Calculated properties

With MACE-MPA-0+D3(BJ) (machine-learned potential), we obtain for Ba4B2O6BrCl (P3m1) an energy of formation of -3.0 eV per atom.